{"compound": "Co2MnNi4Pd", "space_group": "Pmmm", "method": "MACE-MPA-0 (machine-learned potential)", "formation energy [eV per atom]": 0.02}